First-principles data

Task: estimate the rev-vdW-DF2 result for the band of the Hf-N stretch of N bonded to two C and Hf (mixed with the rock of CH3 bonded to C; rock of CH3 bonded to N; 2 modes per cell) at the reacting site after the step N-H* + Hf(NEtMe)4 → N-Hf(NEtMe)3* + HNEtMe on α-cristobalite SiO2(101) surface with 4.9 NH2/nm² (1.6 nm² supercell) (remark: one of several forms of this termination; the product may have lower forms).
Answer: average length of the bonds undergoing the stretching vibration 2.073 angstrom

Q: What does r2SCAN+rVV10 give for the band of the symmetric Ge-H stretch of GeH3 bonded to Ge (one mode per cell) at the reacting site after the step GeH4(g) → GeH3* + H* (at neighbouring atoms of two dimers in one row (bare Si and bare Ge)) on clean Si(001)-(2×1) surface (2.4 nm² supercell) (remark: the product may have lower forms)?
A: The average length of the bonds undergoing the stretching vibration is 1.527 angstrom and the longitudinal Cartesian force constant between the bonded atoms is 16.0 eV/Å².

Task: estimate the rev-vdW-DF2 result for the band of the antisymmetric N-H stretch of weakly hydrogen-bonded NH2 bonded to Si (4 modes per cell) at the reacting site before the step N-H* + Hf(MeCp)2Me(OMe) → N-Hf(MeCp)2(OMe)* + CH4 on (0001) face of beta-Si3N4 carrying 6.0 NH2 sites and 6.0 NH sites per nm² (1.5 nm² supercell).
Answer: average length of the bonds undergoing the stretching vibration 1.021 angstrom

Task: estimate the PBEsol result for the band of the symmetric Ge-H stretch of GeH3 bonded to Si (one mode per cell) at the reacting site after the step GeH4(g) → GeH3* + H* (at the two atoms of one dimer (bare Si and bare Si)) on clean Si0.5Ge0.5(001)-2×1 (2.5 nm² supercell) (remark: the product may have lower forms).
Answer: average length of the bonds undergoing the stretching vibration 1.537 angstrom